Calculated properties

Formula  Symmetry  Case  Functional  Remark  Result
(100)-oriented La3Sc surface  Imm2  slab thickness = 3.6 Å  optB88-vdW  -  calculated band gap 0.00 eV
α-ZrSi  Pnma  -  LAK  -  density of states within about 0.4 eV of the Fermi level 0.279 states/eV per atom
Li4Zn4As3P  P-43m  -  WC  -  mean electron effective mass 0.05 m_e
InGa2Al3P5N  Cm  -  DFT-PBE  -  formation energy -0.46 eV/atom
In2AlAsSb2  Cm  -  DFT-PBE  -  volume 31.9 Å³/atom
T2-V5B2Si  -  -  rSCAN  -  density of states within about 0.4 eV of the Fermi level 0.391 states/eV per atom
InGaSe2  R3m  Pb substituting for Ga, 25% Pb  PBE+D3(BJ)  -  lattice constant a 3.984 Å; lattice constant c 24.59 Å; mean distance from the doped site to its 4 nearest neighbours 2.850 Å; change in volume per atom 5.034 %
CdSiS3  P3m1  -  r2SCAN+D3(BJ)  -  density of states at the Fermi level 0.298 states/eV per atom
ZrTi3O8  I-42m  -  DFT-PBE  doubtful  mean electron effective mass 1.18 m_e
NaCl-type yttrium phosphide  -  La_{Y}, 1 of 16 replaced  DFT-PBEsol  -  substitution energy 0.47 eV
SnCSi  P3m1  Al_{Sn} (4-fold site), 1 of 8 replaced  TPSS  doubtful: it includes the strain energy of another functional's geometry  substitution energy -1.32 eV
rock-salt VC  Fm-3m  -  DFT-PBEsol  -  density of states within about 0.4 eV of the Fermi level 0.560 states/eV per atom
Zn6Se2STe3  P31m  -  r2SCANh  doubtful: it includes the strain energy of another functional's geometry  energy of mixing from Zn2SeTe and Zn2STe in the P3m1 structure -1.374 meV/atom
Ga3P2As  P-4m2  -  DFT-PBEsol  -  lattice constant a 3.897 Å; lattice constant c 16.52 Å
(11-20)-oriented HfTaN2 surface  P-6m2  slab thickness = 4.5 Å  DFT (LDA)  doubtful: it includes the strain energy of another functional's geometry  surface energy 3.10 J/m2
(10-10)-oriented TaNb2N3 surface  P-62m  slab thickness = 13.4 Å  DFT-PBE  -  surface energy 2.57 J/m2